Within ωB97X-D3(BJ), gaseous SnF4(NH3)⁻ (doublet, anion of: amminetetrafluorotin) is found to have a largest F-Sn-N angle of 167 degrees.